Simulation summary

| crystal | symmetry | functional | result |
|---|---|---|---|
| ordered Hf2NiAs0.75P0.25 | Cm | r2SCAN+rVV10 | density of states within about 0.4 eV of the Fermi energy 0.578 states/eV per atom |
| MnCo2Ni9 | P4/mmm | r2SCAN meta-GGA | density of states within about 0.4 eV of the Fermi energy 0.888 states/eV per atom; spin polarization near the Fermi level -64.30 %; G_Hill 73.21 GPa; VRH-averaged elastic modulus E 196.2 GPa; elastic constant C11 235.3 GPa; elastic constant C12 209.9 GPa |